First-principles data

When CsGeSb in P63mc (on the lattice of CsSnSb) is calculated with DFT-PBEsol, the elastic modulus C44 is 10.81 GPa, the Poisson's ratio νH in the Hill approximation is 0.183, the longitudinal wave velocity of the polycrystalline aggregate is 2.516 km s⁻¹, the shear sound speed (polycrystalline) is 1.567 km s⁻¹ and the θD from elastic constants is 150.1 K.

When CaPbTe2 (calcium lead telluride) in P4/mmm, #123 is calculated with MACE-MPA-0 (machine-learned potential), the elastic modulus C44 is 15.89 GPa, the Poisson's ratio νH in the Hill approximation is 0.256, the longitudinal wave velocity of the polycrystalline aggregate is 3.284 km s⁻¹, the shear sound speed (polycrystalline) is 1.880 km s⁻¹ and the θD from elastic constants is 191.2 K.

We ran PET-OMat-S (machine-learned potential) on intermetallic Nb4Mo3Ni2 in P-3m1, #164 and found that its elastic modulus C44 is 43.09 GPa, its Poisson's ratio νH in the Hill approximation is 0.380, its longitudinal wave velocity of the polycrystalline aggregate is 5.338 km s⁻¹, its shear sound speed (polycrystalline) is 2.350 km s⁻¹ and its θD from elastic constants is 313.8 K.

We ran PET-OMat-S (machine-learned potential) on Na6CuS4 (sodium copper sulfide) in P6_3mc, #186 and found that its elastic modulus C44 is 9.92 GPa, its Poisson's ratio νH in the Hill approximation is 0.350, its longitudinal wave velocity of the polycrystalline aggregate is 4.481 km s⁻¹, its shear sound speed (polycrystalline) is 2.153 km s⁻¹ and its θD from elastic constants is 259.5 K.

When intermetallic Sc2RuCu in Fm-3m, #225 is calculated with HISS, the elastic modulus C44 is 56.62 GPa, the Poisson's ratio νH in the Hill approximation is 0.317, the longitudinal wave velocity of the polycrystalline aggregate is 5.543 km s⁻¹, the shear sound speed (polycrystalline) is 2.871 km s⁻¹ and the θD from elastic constants is 375.1 K.

We ran MACE-MPA-0 (machine-learned potential) on intermetallic MnAu4In3 in I4/mmm, #139 and found that its elastic modulus C44 is 5.92 GPa, its Poisson's ratio νH in the Hill approximation is 0.455, its longitudinal wave velocity of the polycrystalline aggregate is 2.690 km s⁻¹, its shear sound speed (polycrystalline) is 0.775 km s⁻¹ and its θD from elastic constants is 97.38 K.

We ran DFT-PBEsol on Fe2InSi in P4/mmm and found that its elastic modulus C44 is 91.68 GPa, its maximum atom-resolved spin moment is 0.756 μB, its Poisson's ratio νH in the Hill approximation is 0.273, its longitudinal wave velocity of the polycrystalline aggregate is 5.587 km s⁻¹, its shear sound speed (polycrystalline) is 3.120 km s⁻¹ and its θD from elastic constants is 443.9 K.

We ran hybrid DFT (HSE06) on BaYMn4P4 in P4/mmm (at 3 GPa) (remark: doubtful) and found that its elastic modulus C44 is 38.44 GPa, its Poisson's ratio νH in the Hill approximation is 0.247, its longitudinal wave velocity of the polycrystalline aggregate is 5.094 km s⁻¹, its shear sound speed (polycrystalline) is 2.954 km s⁻¹ and its θD from elastic constants is 366.4 K.

When Y6TaO12 (yttrium tantalum oxide) in R-3, #148 is calculated with MACE-MPA-0 (machine-learned potential), the elastic modulus C44 is 62.50 GPa, the Poisson's ratio νH in the Hill approximation is 0.303, the longitudinal wave velocity of the polycrystalline aggregate is 6.367 km s⁻¹, the shear sound speed (polycrystalline) is 3.384 km s⁻¹ and the θD from elastic constants is 467.2 K.

When germanium-III is calculated with GFN1-xTB (tight binding), the elastic modulus C44 is 38.29 GPa, the Poisson's ratio νH in the Hill approximation is 0.233, the empirical-model Hv is 5.773 GPa, the longitudinal wave velocity of the polycrystalline aggregate is 4.516 km s⁻¹, the shear sound speed (polycrystalline) is 2.663 km s⁻¹ and the θD from elastic constants is 311.8 K. Experimentally, Ge (Fd-3m) has a Poisson's ratio of 0.28, a microindentation hardness of 800 kgf/mm² (single crystal) and a longitudinal speed of sound of 5400 m/s. Experimentally, Ge (cubic, Fd-3m) has a transverse speed of sound of 3.2 km/s and a Debye temperature of 366 K (300 K).

When intermetallic V3Co2Ga3 in P-62m, #189 is calculated with PET-OMat-S (machine-learned potential), the elastic modulus C44 is 89.05 GPa, the Poisson's ratio νH in the Hill approximation is 0.299, the longitudinal wave velocity of the polycrystalline aggregate is 5.931 km s⁻¹, the shear sound speed (polycrystalline) is 3.174 km s⁻¹ and the θD from elastic constants is 445.5 K.

We ran PET-OMat-S (machine-learned potential) on PtIr2Si2 in P-3m1 and found that its elastic modulus C44 is 40.51 GPa, its Poisson's ratio νH in the Hill approximation is 0.402, its longitudinal wave velocity of the polycrystalline aggregate is 4.327 km s⁻¹, its shear sound speed (polycrystalline) is 1.752 km s⁻¹ and its θD from elastic constants is 240.0 K.

We ran PET-OMat-S (machine-learned potential) on Sc6ZnSe2 (scandium zinc selenide) in P-62m, #189 and found that its elastic modulus C44 is 56.61 GPa, its Poisson's ratio νH in the Hill approximation is 0.291, its longitudinal wave velocity of the polycrystalline aggregate is 5.203 km s⁻¹, its shear sound speed (polycrystalline) is 2.826 km s⁻¹ and its θD from elastic constants is 343.0 K.

When Zr2Co3NiSi4 in P-4m2 is calculated with PET-OMat-S (machine-learned potential), the elastic modulus C44 is 97.49 GPa, the Poisson's ratio νH in the Hill approximation is 0.277, the longitudinal wave velocity of the polycrystalline aggregate is 6.680 km s⁻¹, the shear sound speed (polycrystalline) is 3.708 km s⁻¹ and the θD from elastic constants is 514.9 K.

We ran MACE-MPA-0 (machine-learned potential) on intermetallic Nb5W4 in I4/mmm, #139 and found that its elastic modulus C44 is 46.04 GPa, its Poisson's ratio νH in the Hill approximation is 0.371, its longitudinal wave velocity of the polycrystalline aggregate is 5.205 km s⁻¹, its shear sound speed (polycrystalline) is 2.358 km s⁻¹ and its θD from elastic constants is 306.8 K.

We ran PET-OMat-S (machine-learned potential) on intermetallic PdAgSn6 in R-3, #148 and found that its elastic modulus C44 is 13.67 GPa, its Poisson's ratio νH in the Hill approximation is 0.382, its longitudinal wave velocity of the polycrystalline aggregate is 3.061 km s⁻¹, its shear sound speed (polycrystalline) is 1.337 km s⁻¹ and its θD from elastic constants is 152.4 K.

When ordered CuS0.5Te0.5 in R3m, #160 is calculated with SevenNet-l3i5 (machine-learned potential), the elastic modulus C44 is 11.89 GPa, the Poisson's ratio νH in the Hill approximation is 0.419, the longitudinal wave velocity of the polycrystalline aggregate is 3.853 km s⁻¹, the shear sound speed (polycrystalline) is 1.440 km s⁻¹ and the θD from elastic constants is 175.9 K.

We ran PET-OMat-S (machine-learned potential) on CdCuZn2Se4 (cadmium copper zinc selenide) in I-42m, #121 and found that its elastic modulus C44 is 23.08 GPa, its Poisson's ratio νH in the Hill approximation is 0.364, its longitudinal wave velocity of the polycrystalline aggregate is 3.777 km s⁻¹, its shear sound speed (polycrystalline) is 1.746 km s⁻¹ and its θD from elastic constants is 202.4 K.

We ran PET-OMat-S (machine-learned potential) on GeSi8C in R3m and found that its elastic modulus C44 is 55.74 GPa, its Poisson's ratio νH in the Hill approximation is 0.239, its empirical-model Hv is 8.590 GPa, its longitudinal wave velocity of the polycrystalline aggregate is 7.754 km s⁻¹, its shear sound speed (polycrystalline) is 4.542 km s⁻¹ and its θD from elastic constants is 565.6 K.

We ran PET-OMat-S (machine-learned potential) on Ba2LiAg3Sn4 in P-4m2 and found that its elastic modulus C44 is 18.80 GPa, its Poisson's ratio νH in the Hill approximation is 0.326, its longitudinal wave velocity of the polycrystalline aggregate is 3.186 km s⁻¹, its shear sound speed (polycrystalline) is 1.620 km s⁻¹ and its θD from elastic constants is 178.8 K.

When intermetallic NiCo3 in P4/nmm, #129 is calculated with PET-OMat-S (machine-learned potential), the elastic modulus C44 is 140.4 GPa, the Poisson's ratio νH in the Hill approximation is 0.261, the longitudinal wave velocity of the polycrystalline aggregate is 5.788 km s⁻¹, the shear sound speed (polycrystalline) is 3.291 km s⁻¹ and the θD from elastic constants is 492.3 K.

We ran MACE-MPA-0 (machine-learned potential) on CsMnNiCl6 (cesium manganese nickel chloride) in P312, #149 and found that its elastic modulus C44 is 5.32 GPa, its Poisson's ratio νH in the Hill approximation is 0.340, its longitudinal wave velocity of the polycrystalline aggregate is 3.116 km s⁻¹, its shear sound speed (polycrystalline) is 1.536 km s⁻¹ and its θD from elastic constants is 163.4 K.

When Ge1 Hg1 K2 Se4 in I-42m, #121 is calculated with MACE-MPA-0+D3(BJ) (machine-learned potential), the elastic modulus C44 is 5.43 GPa, the Poisson's ratio νH in the Hill approximation is 0.325, the longitudinal wave velocity of the polycrystalline aggregate is 2.784 km s⁻¹, the shear sound speed (polycrystalline) is 1.418 km s⁻¹ and the θD from elastic constants is 157.0 K.

We ran MACE-MPA-0 (machine-learned potential) on PbB2Se4 in I422 and found that its elastic modulus C44 is 17.19 GPa, its Poisson's ratio νH in the Hill approximation is 0.301, its longitudinal wave velocity of the polycrystalline aggregate is 3.479 km s⁻¹, its shear sound speed (polycrystalline) is 1.857 km s⁻¹ and its θD from elastic constants is 215.9 K.

We ran SevenNet-0 (machine-learned potential) on B2 Ga1 O6 Y1 in R-3, #148 and found that its elastic modulus C44 is 56.28 GPa, its Poisson's ratio νH in the Hill approximation is 0.311, its longitudinal wave velocity of the polycrystalline aggregate is 7.298 km s⁻¹, its shear sound speed (polycrystalline) is 3.824 km s⁻¹ and its θD from elastic constants is 582.4 K.

When MgMnPt2N (magnesium manganese platinum nitride) in P4/mmm, #123 is calculated with MACE-MPA-0 (machine-learned potential) (remark: not the ground state), the elastic modulus C44 is 46.14 GPa, the Poisson's ratio νH in the Hill approximation is 0.345, the longitudinal wave velocity of the polycrystalline aggregate is 4.226 km s⁻¹, the shear sound speed (polycrystalline) is 2.057 km s⁻¹ and the θD from elastic constants is 286.4 K.

When SrCaCu2As2 (strontium calcium copper arsenide) in P-3m1, #164 is calculated with PET-OMAD-S (machine-learned potential), the elastic modulus C44 is 38.05 GPa, the Poisson's ratio νH in the Hill approximation is 0.217, the longitudinal wave velocity of the polycrystalline aggregate is 4.712 km s⁻¹, the shear sound speed (polycrystalline) is 2.833 km s⁻¹ and the θD from elastic constants is 341.0 K.

When intermetallic TiAg in P4/mmm, #123 is calculated with hybrid DFT (HSE06), the elastic modulus C44 is 65.12 GPa.

When TiZnCd2 in P4/mmm (on the lattice of TiZnIn2) is calculated with SevenNet-l3i5 (machine-learned potential), the elastic modulus C44 is 31.01 GPa, the Poisson's ratio νH in the Hill approximation is 0.344, the longitudinal wave velocity of the polycrystalline aggregate is 3.443 km s⁻¹, the shear sound speed (polycrystalline) is 1.678 km s⁻¹ and the θD from elastic constants is 208.5 K.

When ZrRuOsAl in F-43m is calculated with DFT-PBEsol, the elastic modulus C44 is 93.99 GPa, the Poisson's ratio νH in the Hill approximation is 0.318, the longitudinal wave velocity of the polycrystalline aggregate is 5.539 km s⁻¹, the shear sound speed (polycrystalline) is 2.860 km s⁻¹ and the θD from elastic constants is 384.6 K.

We ran DFT (LDA) on intermetallic LiTiCoSn in F-43m, #216 and found that its elastic modulus C44 is 90.98 GPa, its Poisson's ratio νH in the Hill approximation is 0.265, its longitudinal wave velocity of the polycrystalline aggregate is 5.927 km s⁻¹, its shear sound speed (polycrystalline) is 3.353 km s⁻¹ and its θD from elastic constants is 468.9 K.

When AgRuNi2C (silver ruthenium nickel carbide) in P4/mmm, #123 is calculated with MACE-MPA-0 (machine-learned potential), the elastic modulus C44 is 47.09 GPa, the Poisson's ratio νH in the Hill approximation is 0.334, the longitudinal wave velocity of the polycrystalline aggregate is 5.403 km s⁻¹, the shear sound speed (polycrystalline) is 2.698 km s⁻¹ and the θD from elastic constants is 393.7 K.